Computed values

When C₂H₄N₄ in P2₁/c (pressurized to 0.5 GPa) is calculated with rVV10 (remark: without LO-TO splitting), the highest zone-center phonon frequency is 3222 cm-1. We ran DFT (PBEsol) on IrNi₂Si₄ (iridium nickel silicide) in R3̄m (remark: without LO-TO splitting) and found that its highest zone-center phonon frequency is 386 cm-1. We ran MACE-MPA-0 (machine-learned potential) on CsPtO₆I in P312 (remark: without LO-TO splitting) and found that its highest zone-center phonon frequency is 591 cm-1. When Zr₄NiPt₃Ge₄ (zirconium nickel platinum germanide) in Pm is calculated with PET-OMat-S (machine-learned potential) (remark: without LO-TO splitting), the highest zone-center phonon frequency is 255 cm-1. When LiCrTe₂ (lithium chromium telluride) in P3̄m1 is calculated with PET-OMat-S (machine-learned potential) (remark: without LO-TO splitting), the highest zone-center phonon frequency is 248 cm-1. We ran DFT (PBEsol) on LaCuP (lanthanum copper phosphide) in P6₃/mmc (remark: without LO-TO splitting) and found that its highest zone-center phonon frequency is 318 cm-1. We ran MACE-MPA-0 (machine-learned potential) on FeCo₂In intermetallic in P4/mmm (remark: without LO-TO splitting) and found that its highest zone-center phonon frequency is 267 cm-1. When Hg₂Cd₃Se₄Te in Imm2 is calculated with MACE-MPA-0 (machine-learned potential) (remark: without LO-TO splitting), the highest zone-center phonon frequency is 177 cm-1. When In₂GaBAs₄ in I4̄2m is calculated with MACE-MPA-0 (machine-learned potential) (remark: without LO-TO splitting), the highest zone-center phonon frequency is 387 cm-1. When Ti3Mo2Al in P4/mmm is calculated with HSE06 hybrid DFT (remark: without LO-TO splitting), the highest zone-center phonon frequency is 326 cm-1. When Nb₄CO₂N in P4/mmm is calculated with MACE-MPA-0 (machine-learned potential) (remark: doubtful: it relaxed to a cell whose proportions differ from the given one's by over 8%; without LO-TO splitting), the highest zone-center phonon frequency is 476 cm-1. When Mo₃Co₂Ni intermetallic in P6̄m2 is calculated with PET-OMat-S (machine-learned potential) (remark: without LO-TO splitting), the highest zone-center phonon frequency is 238 cm-1.